Calculated properties

Sn2Te2Se, nanosheet; MS1; work function: 4.85 eV
Sc4PdIn3, (110) thin film, about 9 Å thick (on the ordered crystal's own axes), with Ga for the outermost In; r2SCAN; work function: 3.58 eV